At the optB88-vdW//rev-vdW-DF2 level, CH₃N adsorbed on the Si-terminated (112) surface of tetragonal WSi₂ (remark: the same calculation in rev-vdW-DF2 missed its lab check) shows a formation energy referenced to gas-phase CH₄, NH₃ and H₂ of 0.14 eV.
At the r2SCAN+rVV10//rev-vdW-DF2 level, HCOO adsorbed on the Ir(211) surface (remark: the same calculation in rev-vdW-DF2 missed its lab check) shows a formation energy referenced to gas-phase H₂O, CH₄ and H₂ of 0.46 eV.
According to HSE06 (relaxed in HSE06), one added water molecule (whole or as two hydroxyls) in amorphous InGaZnO4 (cooled at 270 K/ps) (at a site beside a void where it rests at charge 0 as two hydroxyls, with O bonded to Ga at 1.85 Å, In at 2.09 Å, and O bonded to Zn at 1.96 Å, Zn at 2.01 Å, Zn at 2.15 Å, Fermi level at the conduction band minimum, against water vapour) (remark: a learned potential made the glass; not checked against measurements, and a related check on crystals missed; without dispersion; one site in one model) has a formation energy at charge 0 of -1.84 eV.
At the r2SCAN+rVV10//rev-vdW-DF2 level, CH₃CC adsorbed on the Mo(110) surface (remark: the same calculation in rev-vdW-DF2 missed its lab check) shows a formation energy ΔE_f with respect to gaseous CH₄ and H₂ of 1.67 eV.
According to DFT (r2SCAN), interstitial H near the interface of amorphous Al2O3 on amorphous SiO2 (3.5 Å into the amorphous SiO2 from interface 2, bonded to 1 O at charge +1, bonded to 2 Al at charge -1, Fermi level at the VBM of amorphous Al2O3, against H2 molecules) (remark: one site in one model; not checked against measurements) has a formation energy of the defect with charge q = 0 of 2.26 eV.
According to RPBE//rev-vdW-DF2, MoO2(NH2)Cl adsorbed on Mo/N-terminated β-Mo2N(001) (remark: the same calculation in rev-vdW-DF2 missed its lab check) has a reaction energy of formation from solid molybdenum and the gases HCl, NH₃, H₂O and H₂ of -3.81 eV.
According to hybrid DFT (HSE06), F on O's site in amorphous In-Ga-Zn oxide (In:Ga:Zn = 1:4:1) (at an O site originally bonded to Ga at 1.88 Å, Ga at 1.89 Å, Ga at 2.00 Å, Fermi level at the conduction band minimum, against ½F2 and ½O2) (remark: a learned potential made the glass; not checked against measurements; one site in one model; may include the glass's own relaxation; includes a lasting rearrangement of the glass) has a formation energy at charge +1 of -0.35 eV.
At the DFT (r2SCAN) level, interstitial O in amorphous In-Zn oxide (In:Zn = 1:1) (at a site where it rests at charge 0 as a peroxide ion, with O bonded to Zn at 2.02 Å, In at 2.24 Å, and O bonded to In at 2.19 Å, In at 2.32 Å, Fermi level at the conduction band minimum, against ½O2) (remark: a learned potential made the glass; not checked against measurements, and a related check on crystals missed; a single hole may be bound too weakly; one site in one model; includes a lasting rearrangement of the glass) shows a formation energy at charge -1 of 0.30 eV.
According to hybrid DFT (HSE06), an interstitial N2 molecule in amorphous In-Ga-Zn oxide (In:Ga:Zn = 2:3:1) (at a site beside a void where it rests at charge 0 as an N2 molecule, with N bonded to no metal, and N bonded to no metal, Fermi level at the conduction band minimum, against N2 gas) (remark: a learned potential made the glass; not checked against measurements; without dispersion; one site in one model) has a formation energy at charge 0 of 1.41 eV.
At the hybrid DFT (HSE06) level, oxygen vacancy near the SiO₂/Si(110) interface (3.4 Å into the amorphous SiO2 from interface 2, at a site bonded to 2 Si, Fermi level at the VBM of Si, against O2 molecules) (remark: one site in one model; not checked against measurements) shows a formation energy of the defect with charge q = +2 of 5.51 eV and a formation energy of the defect with charge q = 0 of 5.12 eV.
At the rev-vdW-DF2 level, CH₂CNC adsorbed on Ru(0001) with a precoverage of 3.9 CN nm⁻² (1.02 nm² cell) (remark: this method missed its lab check on clean surfaces; the layer rearranges into a higher form than its reference, and a lower one may exist) shows a formation energy referenced to gas-phase CH₄, NH₃ and H₂ of 4.30 eV and an E_ads − E_ads(clean surface), positive if weaker of 0.57 eV.
According to hybrid DFT (HSE06), the N-for-O substitution in amorphous In-Zn oxide with 1 In to every 3 Zn (at an O site originally bonded to Zn at 1.96 Å, Zn at 1.96 Å, Zn at 2.00 Å, Zn at 2.05 Å, Fermi level at the conduction band minimum, against ½N2 and ½O2) (remark: a learned potential made the glass; not checked against measurements, and a related check on crystals missed; one site in one model) has a formation energy at charge +1 of 5.84 eV and a formation energy at charge -1 of 3.93 eV.